MACE-MPA-0 (machine-learned potential) gives Sr₂Y₂CuAgSeSTe₄ (Cm) (superlattice with 2/2 periodicity) a cell volume per atom of 28 A^3/atom.
DFT-PBEsol predicts that MgAgHf₂Zr₂Pd₂ (P4mm) (superlattice with 3/3 periodicity) has a cell volume per atom of 19 A^3/atom.